DFT results

## cubic spinel germanium(IV) nitride
SevenNet-l3i5+D3(BJ) (machine-learned potential) results
structural energy difference relative to the P63/m form: 60.67 meV/atom

## Ge3As4 (space group I-43d)
SevenNet-0 (machine-learned potential) results
structural energy difference relative to the P63/m form: -73.54 meV/atom

## willemite-II silicon nitride
PBEsol+D3 results
structural energy difference relative to the P63/m form: 57.90 meV/atom

## SiP2O7 (silicon pyrophosphate) (space group P63/m), starting from the P63 structure
revPBE results
structural energy difference relative to the P63/m form: 0.00 meV/atom

## Sn3N4 (space group I-43d)
r2SCAN+D3(BJ)+SOC results
structural energy difference relative to the P63/m form: 3.90 meV/atom

## Si3Sb4 (space group Fd-3m)
SevenNet-0 (machine-learned potential) results
structural energy difference relative to the P63/m form: -14.74 meV/atom